r2SCAN+rVV10 predicts that Ta3Ir3Bi2 (P21/c) has a formation energy per atom of -0.42 eV atom⁻¹.